Simulation summary

## Nb₄V₂Mo₃ [P-3m1], (11-20) surface plane, 4.5-Å-thick slab
r²SCAN+SOC results
electronic DOS in a window of about ±0.2 eV centered on the Fermi energy: 1.480 states/eV per atom

## MgRuGa [I4mm], (110) surface plane, 6.7-Å-thick slab
MS1 results
WF: 4.1 eV

## V₇Ru [I4/mmm], (100) surface plane, 4.2-Å-thick slab
vdW-DF2 results
remark: doubtful: it includes the strain energy of another functional's geometry
surface energy per unit area: 2.3 J m⁻²

## Pt3SeS5, Sb substituting for Pt (next to 6 S) in a sheet, 1 in 9
r2SCAN meta-GGA results
remark: doubtful
ionization potential: 4.7 eV

## In₂Al₄P₅As [P3m1], neutral vacant P site (Va_P) (site 5 of 5), simulation box of 48 atoms
DFT-LDA results
remark: doubtful: the moment doesn't fit the electron count, so bands are partly filled on this k-mesh
total magnetization of the cell: 0.556 μB
largest single-site spin moment (m_max): 0.036 μB

## PtV₂Te₆ [C2/m], 2D form, 2-layer
HSE06+D3(BJ) results
electronic DOS in a window of about ±0.2 eV centered on the Fermi energy: 0.254 states/eV per atom
DOS spin polarization near EF: 9.36 %
largest single-site spin moment (m_max): 1.925 μB

## TiMo₈ [C2/m]
r²SCAN+SOC results
remark: doubtful: it includes the strain energy of another functional's geometry
E_form: -0.1 eV atom⁻¹

## LaGd₃Cd₁₂ [P-6m2]
HSE06 hybrid DFT results
remark: doubtful: it includes the strain energy of another functional's geometry
ΔE_mix vs. P63/mmc GdCd₃ and P63/mmc LaCd₃: 4.749 meV atom⁻¹

## ScHfSb [P4/nmm], Sn-for-Sb substitution (Sn_Sb), on 1 of 8 sublattice sites
HSE06 hybrid DFT results
electronic DOS in a window of about ±0.4 eV centered on the Fermi energy: 0.573 states/eV per atom

## NbRhCo4 [F-43m], Zn substituting for Co, 1 in 16
r2SCAN meta-GGA results
electronic DOS in a window of about ±0.4 eV centered on the Fermi energy: 0.936 states/eV per atom
DOS spin polarization near EF: -56.35 %
total magnetization of the cell: 26.31 μB
largest single-site spin moment (m_max): 1.921 μB

## MnPt₃ [P6₃/mmc], Cr-for-Mn substitution (Cr_Mn), x_Cr = 25%
DFT (PBEsol) results
electronic DOS in a window of about ±0.4 eV centered on the Fermi energy: 1.091 states/eV per atom
DOS spin polarization near EF: 37.72 %
total magnetization of the cell: 14.5 μB
largest single-site spin moment (m_max): 3.712 μB

## Ir₃NiSi₂ [P-4m2], neutral vacant Ir site (Va_Ir) (site 3 of 3), simulation box of 24 atoms
r²SCAN-L results
electronic DOS in a window of about ±0.4 eV centered on the Fermi energy: 0.599 states/eV per atom

## HfAg [P4/nmm]
GAM results
E_form: 0.0 eV atom⁻¹

## GaAl₅As₄Sb₂ [P3m1], neutral vacant As site (Va_As) (site 3 of 4), simulation box of 48 atoms
HSE06 hybrid DFT results
remark: doubtful
total magnetization of the cell: 0.500 μB
largest single-site spin moment (m_max): 0.039 μB

## WVO4 [I41md], N substituting for O (next to 2 V and 1 W), 4.17% N
DFT (PBEsol) results
electronic DOS in a window of about ±0.4 eV centered on the Fermi energy: 0.405 states/eV per atom

## Sc₃Pd₂In₃ [P-62m], neutral In-on-Sc antisite (In_Sc), simulation box of 24 atoms
r²SCAN+SOC results
electronic DOS in a window of about ±0.4 eV centered on the Fermi energy: 0.530 states/eV per atom